Within HSE, Cs2SrCaBr6 (C2/m) is found to have a calculated band gap of 5.71 eV.
Within r²SCAN, Sr2(SO4)F2 (I-42m) is found to have an enthalpy of formation of -2.93 eV/atom.
NaMg2PCl2 (P-3m1) was studied in G0W0 from r2SCAN, where its calculated Eg,dir − Eg (G0W0, no excitonic effects) equals 0.21 eV.
α-cesium perrhenate was studied in HSE, where its calculated band gap equals 5.89 eV.